Calculated properties

* electron-induced heterolytic cleavage MoH₂F₂ → MoHF₂⁺ + H⁻ in the gas phase: r²SCAN-D4//ωB97X-D3(BJ) (remark: not checked against measurements; a ground state's spin is unsure) thermochemical onset at 0 K 10.87 eV
* gas-phase dissociative ionization e⁻ + GeMe3Et → GeMe3 + C2H5⁺ + 2 e⁻: PBE0-D3(BJ)//ωB97X-D3(BJ) (remark: not checked against measurements) thermochemical onset at 0 K 11.31 eV
* the gas-phase dissociative electron attachment e⁻ + AlCl2(NiPr2) → AlCl2 + NiPr2⁻: r²SCAN-D4//ωB97X-D3(BJ) (remark: not checked against measurements) thermochemical onset at 0 K 2.96 eV
* gas-phase dissociative ionization e⁻ + SiMe2(NEt2) → SiMe(NEt2) + CH3⁺ + 2 e⁻: PBE0-D3(BJ)//ωB97X-D3(BJ) (remark: not checked against measurements) thermochemical onset at 0 K 12.16 eV
* electron-impact cracking of GaOBr gas to GaO⁺ + Br + 2e⁻: ωB97M-V//ωB97X-D3(BJ) (remark: not checked against measurements; unsure, as CCSD(T) disagrees) thermochemical onset at 0 K 12.80 eV
* electron ionization of gaseous Ti(NH₂)₂ with neutral loss of Ti(NH₂) to leave NH₂⁺ and 2 free electrons: PBE0-D3(BJ)//ωB97X-D3(BJ) (remark: not checked against measurements) thermochemical onset at 0 K 15.02 eV
* the gas-phase dissociative ionization e⁻ + SiF2(NEtMe) → SiF2⁺ + NEtMe + 2 e⁻: r²SCAN-D4//ωB97X-D3(BJ) (remark: not checked against measurements) thermochemical onset at 0 K 12.59 eV
* gas-phase ion-pair formation e⁻ + Hf(OMe)2 → Hf(OMe)⁺ + OCH3⁻ + e⁻: ωB97M-V//ωB97X-D3(BJ) (remark: not checked against measurements) thermochemical onset at 0 K 9.77 eV
* electron-induced heterolytic cleavage RuOF₄ → RuF₄⁻ + O⁺ in the gas phase: ωB97M-V//ωB97X-D3(BJ) (remark: not checked against measurements) thermochemical onset at 0 K 12.42 eV
* the gas-phase ion-pair formation e⁻ + Zr(OtBu)2 → Zr(OtBu)⁺ + OtBu⁻ + e⁻: ωB97M-V//ωB97X-D3(BJ) (remark: not checked against measurements; spin-contaminated) thermochemical onset at 0 K 9.09 eV
* the gas-phase dissociative electron attachment e⁻ + InH2(NEtMe) → InH(NEtMe) + H⁻: ωB97M-V//ωB97X-D3(BJ) (remark: not checked against measurements) thermochemical onset at 0 K 2.31 eV
* the gas-phase ion-pair formation e⁻ + MnOBr2 → MnBr2⁺ + O⁻ + e⁻: ωB97M-V//ωB97X-D3(BJ) (remark: not checked against measurements; unsure, as CCSD(T) disagrees; spin-contaminated) thermochemical onset at 0 K 10.93 eV
* the gas-phase dissociative ionization e⁻ + InMe(OH2) → In(OH2) + CH3⁺ + 2 e⁻: B2GP-PLYP-D3(BJ)//ωB97X-D3(BJ) (remark: not checked against measurements) thermochemical onset at 0 K 12.04 eV
* gas-phase dissociative electron attachment e⁻ + TaCpCl4 → TaCl4 + Cp⁻: PBE0-D3(BJ)//ωB97X-D3(BJ) (remark: not checked against measurements) thermochemical onset at 0 K 1.17 eV
* electron-attachment-induced fragmentation of vapor-phase NbCl₅(OH₂) into NbCl₄(OH₂)⁻ and neutral Cl: r²SCAN-D4//ωB97X-D3(BJ) (remark: not checked against measurements) thermochemical onset at 0 K 0.86 eV
* gas-phase dissociative ionization e⁻ + SnH2(NMe2) → SnH(NMe2)⁺ + H + 2 e⁻: PBE0-D3(BJ)//ωB97X-D3(BJ) (remark: not checked against measurements) thermochemical onset at 0 K 9.11 eV
* gas-phase dissociative electron attachment e⁻ + BMe2(StBu) → BMe2 + StBu⁻: B2GP-PLYP-D3(BJ)//ωB97X-D3(BJ) (remark: not checked against measurements) thermochemical onset at 0 K 2.48 eV
* loss of H⁻ from AlH(NH₂)₂ on gas-phase electron attachment to leave neutral Al(NH₂)₂: PBE0-D3(BJ)//ωB97X-D3(BJ) (remark: not checked against measurements) thermochemical onset at 0 K 2.93 eV
* the gas-phase ion-pair formation e⁻ + TaCl5(NCMe) → TaCl5⁻ + MeCN⁺ + e⁻, NCMe: acetonitrile: r²SCAN-D4//ωB97X-D3(BJ) (remark: not checked against measurements) thermochemical onset at 0 K 10.18 eV
* gas-phase ion-pair formation e⁻ + TiH(NHMe)3 → TiH(NHMe)2⁻ + NHMe⁺ (rearranged) + e⁻: B2GP-PLYP-D3(BJ)//ωB97X-D3(BJ) (remark: not checked against measurements) thermochemical onset at 0 K 9.64 eV
* dissociative electron capture by Te(SH) to form Te + SH⁻ in the gas phase: CCSD(T)//ωB97X-D3(BJ) (remark: not checked against measurements) thermochemical onset at 0 K -0.06 eV
* gas-phase dissociative electron attachment e⁻ + ZrF4(OMe2) → ZrF3(OMe2)⁻ + F: PBE0-D3(BJ)//ωB97X-D3(BJ) (remark: not checked against measurements) thermochemical onset at 0 K 6.26 eV
* gas-phase ion-pair formation e⁻ + GaMe2(NHtBu) → GaMe2⁻ + NHtBu⁺ (rearranged) + e⁻: PBE0-D3(BJ)//ωB97X-D3(BJ) (remark: not checked against measurements) thermochemical onset at 0 K 7.60 eV
* loss of F⁻ from SiFI on gas-phase electron attachment to leave neutral SiI: r²SCAN-D4//ωB97X-D3(BJ) (remark: not checked against measurements) thermochemical onset at 0 K 2.76 eV